C (Fd-3m), substitutional Os atom, N↑ − N↓ equivalent to 0 μB at q = 0 and 1 μB at q = -1
functional: DFT-HSE06
(0/-) level relative to the valence band maximum: 5.07 eV
(0/-) level's depth below the conduction band minimum: 0.22 eV

clean (111) surface of copper, reaction C2H5S* → C2H4 + SH* at a full inhibitor layer of ethanethiol (bound by EtSH → C2H5S* + ½ H2; 6.1 per nm²), simulation cell cross-section 1.48 nm²
functional: transition-state theory on rev-vdW-DF2//r2SCAN+rVV10
remark: r2SCAN+rVV10 missed its lab check on layers' densities and losses; with estimated vibrations
Arrhenius activation energy E_a,f of the forward step, T = 250 °C: 1.55 eV
log10 of the forward rate constant in s⁻¹ at 250 °C: -1.6
log10(k_rev/s⁻¹) at 250 °C: 7.5

parallel bilayer of HfS2 on H-MoTe2 in AbA CaB stacking, stacking notation starts at the bottom, capitals mark anions, common in-plane lattice imposed on the layers
functional: r2SCAN+rVV10
remark: not checked against measurements; rough, as the gap is nearly or fully closed
K-point valence band edge referenced to the upper vacuum level: -5.219 eV
layer 1 contribution to the VBM (layers counted from the bottom): 100 %
layer 2 contribution to the VBM (layers counted from the bottom): 0.00 %
conduction band minimum at M relative to the top vacuum level: -5.195 eV
wavefunction weight on layer 1 from the bottom at the conduction band edge E_c: 0.00 %
wavefunction weight on layer 2 from the bottom at the conduction band edge E_c: 100 %

ZrCp(NMe2)3 adsorbed on hydroxylated monoclinic HfO2(-111), with 2.3 terminal OH, 2.3 bridging OH and 2.3 H2O per nm², adsorbed as the whole molecule, 0.76 per square nanometre
functional: r2SCAN+rVV10
adsorbate charge state from Bader charge analysis (net charge, electron gain negative): 0.07 e
adsorption-induced vacuum level shift: -0.50 eV

vitreous Na2Si2O5, reaction Si-O + H2O → Si-OH + H-O of one molecule with one Si-O bond, single typical site, bond length 1.63 Å, target Si coordination: 4 O, leaving O coordination: 2 Si and 1 Na, angles to the bond at O: 117°, 122°
functional: PBE0-D3(BJ) on r2SCAN+rVV10 geometries
remark: the same calculation in r2SCAN+rVV10 missed its lab check on reaction energies; a learned potential made the glass; other bonds change too; the search is unsure in glasses with a metal
overall reaction energy from the free gas molecule and guest-free glass to the product (negative if downhill): -0.01 eV

ZB GaN containing 4.17% antimony (cation basis), zero stress, one Ga46Sb2N48 special quasirandom structure (SQS)
functional: DFT-PBEsol
remark: not checked against measurements
E − E_wz: 15.2 meV per formula unit

dissociation of an isolated ZnH(OH) molecule into Zn(OH) and H⁻ upon capture of a free electron
functional: r2SCAN-D4//ωB97X-D3(BJ)
remark: not checked against measurements
thermodynamic energy threshold E_thr at 0 K: 2.72 eV

Mg-Ti co-doped wurtzite GaN with 8.33% Mg and 8.33% Ti on the cation sites, (0001) film, ε_xx = ε_yy = 0%, single SQS cell (Ga40Mg4Ti4N48), single ferroelectric domain
functional: r2SCAN+rVV10
clamped-ion piezoelectric coefficient e33: -0.88 C/m²
ionic contribution to the piezoelectric coefficient e33: 1.87 C/m²
clamped-ion C33: 429 GPa

single As dopant replacing a host atom 0.7 Å under the Mo(111) surface
functional: r2SCAN+rVV10 on rescaled rev-vdW-DF2 geometries
remark: the same calculation in rev-vdW-DF2 missed its lab check on pure metals
ΔE_sub (As from AsH3(g) − 3/2 H2(g), Mo to Mo(s)): -1.84 eV
segregation energy E_seg with respect to the same type of site at a depth of 5.2 Å (negative if this site is favoured): -1.89 eV

amorphous SiO2 on an amorphous InGaZnO4 substrate (structural model 2), O atom (bonded to 1 H at 0.97 Å and 2 Ga at 1.95 Å; bonded to the added H; 4.1 Å into the amorphous InGaZnO4 from the interface) at N on O's site with added H (charge +4; spin moment 2 μB; 2.6 Å into the amorphous InGaZnO4 from the interface) in a stack
functional: PBEsol ΔSCF on HSE06 geometries
remark: atoms' shifts narrowly missed their lab check; one small model of the interface; the mean of any spin-split line; includes a wider rearrangement of the stack
XPS binding-energy shift of O 1s from the same atom's defect-free value: 2.37 eV

anatase TiO2 with 1 Mg for Ti and 2 interstitial H in 8 formula units, lowest arrangement found, stress-free, space group P1, the ideal anatase cell's axes a ≤ b
functional: PBEsol on r2SCAN+rVV10 geometries
remark: this method missed its lab check
high-frequency dielectric constant along a: 6.27
high-frequency relative permittivity ε_∞ in the b direction: 6.26
high-frequency dielectric constant along c: 5.44

amorphous Al2O3 with 7.2 OH per nm², reaction O-H* + Ru(EtCp)2 → O-Ru(EtCp)* + EtCpH (Ru(EtCp)2 = bis(ethylcyclopentadienyl)ruthenium), 1.11 nm² cell
functional: ωB97M-V//r2SCAN+rVV10
remark: r2SCAN+rVV10 missed its lab check on barriers; one patch of a glass that a learned potential made; the slab has a lower form
apparent activation energy relative to the separated reactants: 1.03 eV

amorphous-phase InGaZnO4, O atom (bonded to 1 In, 1 Ga and 2 Zn; 2.48 Å from the defect) at an O vacancy holding one H (charge +1; as H on metal; the missing O was bonded to 3 In and 1 Ga; nearest metals Ga at 1.9 Å, In at 2.2 Å, In at 2.4 Å, In at 2.6 Å and Ga at 3.6 Å)
functional: HSE06 on r2SCAN geometries
remark: such values missed their lab check; a learned potential made the glass
¹⁷O C_Q: 2.25 MHz

the third transition state in the aqueous cleavage of the Si-N bond of Si(NH2)2F-NHSiH3 (a cluster model of silicon nitride) by water (helped by H2SO4), 3 further explicit waters, etchant at 1 mol/L, its parts already together, associative path; at this point: Si-O forms
functional: B3LYP-D4/C-PCM
Si–N distance to the leaving group: 1.703 angstrom
imaginary frequency (absolute value): 69 cm-1
bond-forming Si–O distance: 2.877 angstrom
angle of the bond being formed to the leaving-group bond: 175 deg

amorphous In-Zn oxide (In:Zn = 1:3), Zn atom (neighbours O at 1.93, 1.95 and 2.07 Å; H at 1.77 Å; nearest metal Zn at 2.96 Å; 1.77 Å from the defect) at an O vacancy holding one H (charge +1; as H on metal; the missing O was bonded to 3 In and 1 Zn; nearest metals Zn at 2.0 Å, In at 2.1 Å, In at 2.2 Å, In at 2.7 Å and Zn at 2.8 Å)
functional: LAK on r2SCAN geometries
remark: such values missed their lab check; a learned potential made the glass
electric quadrupole interaction constant C_Q(⁶⁷Zn): 24.7 MHz
EFG asymmetry parameter η: 0.66

H–Mn pair (neutral atoms, isolated), energies in the center-of-mass system, collision at zero impact parameter, lowest state found
functional: scalar-relativistic LDA
remark: not checked against measurements
minimum internuclear distance at a collision energy of 1 eV: 1.064 angstrom
minimum internuclear distance at a collision energy of 3 eV: 0.980 angstrom
minimum internuclear distance at a collision energy of 10 eV: 0.817 angstrom
minimum internuclear distance at a collision energy of 30 eV: 0.626 angstrom
minimum internuclear distance at a collision energy of 100 eV: 0.4309 angstrom
minimum internuclear distance at a collision energy of 300 eV: 0.2823 angstrom

the reaction Al(CH3CH(CH2)CH3)2Cl* → Al(CH3CH(CH2)CH3)2* + Cl* on Al-terminated RuAl(100)
functional: optB88-vdW//rev-vdW-DF2
remark: the same calculation in rev-vdW-DF2 missed its lab check
barrier height from the adsorbed reactant to the transition state: 0.46 eV
E_TS relative to the gas-phase reactant: -1.67 eV

the gas-phase dissociative electron attachment e⁻ + MnH(CO)2 → Mn(CO)2⁻ + H
functional: r2SCAN-D4//ωB97X-D3(BJ)
remark: not checked against measurements; a ground state's spin is unsure
thermodynamic energy threshold E_thr at 0 K: 1.27 eV

(OH)_Se substitutional defect in an isolated InSe monolayer
functional: DFT-HSE06
remark: a lower bound, as the guest's own compounds aren't counted; not checked against measurements
zero-charge formation energy under indium-rich conditions, with oxygen from O2 gas and hydrogen from H2 gas: -1.62 eV
zero-charge formation energy under selenium-rich conditions, with oxygen from O2 gas and hydrogen from H2 gas: -0.33 eV

amorphous In-Ga-Zn oxide (In:Ga:Zn = 1:4:1), Ga atom (neighbours O at 1.83, 1.85, 1.87 and 1.94 Å; nearest metal Zn at 2.78 Å; 4.77 Å from the defect) at an O vacancy (charge +1; the missing O was bonded to 1 Ga and 2 Zn; nearest metals Zn at 1.6 Å, Ga at 2.0 Å, Zn at 2.2 Å, Ga at 3.2 Å and In at 3.6 Å)
functional: DFT-r2SCAN
remark: not checked against measurements; a learned potential made the glass; this method's Ga and In couplings were 30 to 70% too small in two measured radicals; the isotropic part lacks core polarization; this form is never the stable one in HSE06
isotropic hyperfine parameter for ⁶⁹Ga: 47.5 MHz
⁶⁹Ga hyperfine tensor eigenvalue closest to zero: 45.1 MHz
intermediate-magnitude principal component of the gallium-69 hyperfine interaction: 45.3 MHz
principal ⁶⁹Ga hyperfine coupling constant of largest magnitude: 52.2 MHz

amorphous InGaZnO_x (In/Ga/Zn molar ratio 1/3/6), O atom (bonded to 1 Ga and 2 Zn; 3.24 Å from the defect) at interstitial H (charge +1; as a hydroxyl; nearest metals Zn at 2.5 Å, Zn at 2.5 Å, Zn at 2.5 Å, In at 2.6 Å and Zn at 3.1 Å)
functional: DFT-r2SCAN
remark: not checked against measurements; a learned potential made the glass; without the cell's charged background, about 0.2 eV higher per unit of positive charge; with the core hole its sign may differ
initial-state O 1s core-level shift (CLS) from the mean O binding energy in the defect-free film: -0.10 eV
change in the atom's initial-state O 1s binding energy on introducing the defect: 0.21 eV

elementary step Ta(CH3)2Cl* + * → Ta(CH3)Cl* + CH3* on Si-terminated TaSi2(10-12)
functional: RPBE//rev-vdW-DF2
remark: the surface itself rearranges
barrier height from the adsorbed reactant to the transition state: 0.45 eV

surface reaction Ta(NH2)(HI)* → Ta(NH2)* + HI* on the N termination of ε-phase TaN(10-11)
functional: rev-vdW-DF2
remark: this method puts whole depositions too far uphill
energy of reaction with all species adsorbed separately: -0.14 eV

clean (0001) surface of ruthenium, reaction [C5HF6O2]* + RuO4 → [C5HF6O2]O2RuO2* at a full inhibitor layer of hexafluoroacetylacetone (enol) (bound by Hhfac → C5HO2F6* + ½ H2; 2.5 per nm²), simulation cell cross-section 1.57 nm²
functional: optB88-vdW//r2SCAN+rVV10
remark: not checked against measurements
apparent activation energy relative to the separated reactants: 0.58 eV
activation energy E_a referenced to the adsorbed state: 0.96 eV
reaction energy to the adsorbed products, relative to the separated reactants: -0.30 eV